| Compound | Symmetry | Case | Theory | Remark | Result |
|---|---|---|---|---|---|
| Co₂AuCu₃Sn₆ | P312 | - | LAK | doubtful: it includes the strain energy of another functional's geometry | ΔHf 0.24 eV/atom |
| Ga7P4Sb3 | Cm | Cm order with 48% unlike pairs | DFT (PBE) | - | density 4.750 g/cc; average nearest-neighbor distance ⟨dNN⟩ 2.446 angstrom; lattice parameter a 13.58 angstrom; unit-cell parameter b 4.107 angstrom; c lattice constant 12.31 angstrom; angle between the a and c axes of the conventional cell 95.68 deg |